DFT results

The reaction H(surface) + 1/2 Br2(g) → Br(surface) + 1/2 H2(g) on Ge(110) with top-site H termination (one H per top Ge atom) and 6.6 Br per nm² substituted for H (cell area 1.36 nm²) was studied in RPBE//r2SCAN+rVV10 (remark: r2SCAN+rVV10 missed its lab check on metals), where its mean ΔE_rxn from zero up to this coverage equals -0.85 eV.